Calculated properties

ordered HgS0.6Se0.2Te0.2 [R3m] by optPBE-vdW (remark: doubtful: it includes the strain energy of another functional's geometry) -> formation energy -0.09 eV per atom
IrTa [Cmcm] by PET-OMat-S (machine-learned potential) -> formation energy -0.60 eV per atom
RuTi2Zr [P4/mmm] by GGA-PBEsol -> formation energy -0.36 eV per atom
LaOY3 [P4/mmm] by BEEF-vdW -> formation energy -1.14 eV per atom
ordered MgS0.25Se0.5Te0.25 [R3m] by HSE -> formation energy -1.32 eV per atom
Y2Pd2Ge [Immm] by r²SCAN -> formation energy -0.93 eV per atom
PdSi2Y3Zn3 [P-62m] by vdW-DF-cx (remark: doubtful: it includes the strain energy of another functional's geometry) -> formation energy -0.74 eV per atom
HfN4NbW2 [P3m1] by vdW-DF3-opt1 (remark: doubtful: it includes the strain energy of another functional's geometry) -> formation energy -0.90 eV per atom
ZrNbAlC [P-6m2] by LDA+SOC (remark: doubtful: it includes the strain energy of another functional's geometry) -> formation energy -0.63 eV per atom
AgLiSe3SiTeZn [P1] by HSE -> formation energy -0.64 eV per atom
InScZr4 [Cmmm] by LDA (remark: doubtful: it includes the strain energy of another functional's geometry) -> formation energy -0.21 eV per atom
Zr3VC4 [Cmmm] by GGA-PBEsol -> formation energy -0.73 eV per atom